Ag₁₆AuCu₈P₇Se₃₂ (P1), (011̄) facet by DFT-r2SCAN (remark: may be polar) => surface energy 0.23 J/m²
O₄Sr₂Th (Pbam), (110) facet by r2SCAN+rVV10 => surface energy 1.15 J/m²
Fe11Ru5 (P4/mmm), (110) surface by DFT-r2SCAN => surface energy 2.56 J/m²
R-diniobium pentoxide, (001) facet by DFT-r2SCAN => surface energy 0.62 J/m²
TaReSi (Pnma), (101) surface by r2SCAN+rVV10 => surface energy 2.88 J/m²
TiV₄W (F4̄3m), (100) facet by DFT-r2SCAN => surface energy 2.72 J/m²
Mg2ZrIr3 (Cmmm), (132) surface by DFT-r2SCAN => surface energy 2.12 J/m²
α-elemental cerium, (110) facet by DFT-r2SCAN => surface energy 1.18 J/m²